Calculated properties

Q: What does r²SCAN give for the 99Ru Mössbauer resonance in GdYRu2Si4 (Pm)?
A: The average Mössbauer isomer shift (IS) referenced to ruthenium metal is -0.23 mm/s.